| Compound | Symmetry | Method | Absorption of a small sphere in water (400 to 700 nm) [μm²/μm³] | Absorption of a small sphere in water (700 to 1350 nm) [μm²/μm³] |
|---|---|---|---|---|
| BiCr2GeO8 | Cmmm, no. 65 | r2SCAN+U | 5.9 | 3.0 |
| BaZrBi2 | R-3m, no. 166 | r2SCAN+rVV10 | 14 | 6.5 |
| Zr5Bi3P | P63/mcm | r2SCAN | 15 | 4.3 |
| SrMg2PtIn | I4mm | r2SCAN | 31 | 4.5 |
| YIr3P2 | C2/m, no. 12 | r2SCAN | 9.7 | 3.7 |
| PdAuZnAl | F-43m, no. 216 | r2SCAN | 29 | 0.75 |
| ScNb5 | Cmmm, no. 65 | r2SCAN | 15 | 3.5 |
| Pd8Zn2As | Immm | r2SCAN | 19 | 4.6 |
| NbVSi | Pnma | r2SCAN | 12 | 4.4 |
| Y5Rh4Zn | P4/mmm, no. 123 | r2SCAN | 24 | 5.9 |
| Sr2Cu5Zn4 | Fmmm | r2SCAN | 30 | 3.8 |
| ZrCu3Al2 | P6/mmm, no. 191 | r2SCAN | 19 | 6.4 |
| La3Au2As4 | C2/m, no. 12 | r2SCAN+rVV10 | 12 | 4.2 |
| HfRhPdZn | F-43m, no. 216 | r2SCAN | 17 | 7.3 |
| La3Pd2Au9 | Immm | r2SCAN | 19 | 6.2 |
| BaPt5Si2 | Immm, no. 71 | r2SCAN | 18 | 5.1 |
| Ce6Mg23Sn | Fm-3m, no. 225 | r2SCAN | 17 | 5.0 |
| Zr2Pd2Cu2InAl | P-4m2 | r2SCAN | 15 | 5.6 |
| ordered Sc2Sn0.5Si0.5C | P-6m2, no. 187 | r2SCAN | 19 | 5.3 |
| Y3ScRh4 | P4/mmm, no. 123 | r2SCAN | 23 | 6.1 |
| Rh4Cu3 | I4/mmm, no. 139 | r2SCAN | 9.9 | 2.4 |
| NiRu2 | Cmcm, no. 63 | r2SCAN | 6.1 | 2.0 |
| TaNi2Pt | Cmcm, no. 63 | r2SCAN | 7.9 | 2.8 |
| Sr2Pt4Zn3In | P-4m2, no. 115 | r2SCAN | 23 | 4.8 |
| Y2Cu3Si | Pmm2 | r2SCAN | 31 | 5.5 |
| CaYCuAs2 | P63mc | r2SCAN | 14 | 0.50 |
| FeCo | Cmmm, no. 65 | r2SCAN | 15 | 6.2 |
| MgGaGe | R-3m, no. 166 | r2SCAN | 8.6 | 3.4 |
| TaNb2W2Mo4 | C2/m | r2SCAN | 11 | 3.9 |
| tetragonal CeC2 | I4/mmm, no. 139 | r2SCAN | 44 | 7.3 |
| Mg2Ga13 | R-3m, no. 166 | r2SCAN | 7.0 | 2.5 |
| LaNiBi2 | P4/nmm | r2SCAN+rVV10 | 19 | 6.9 |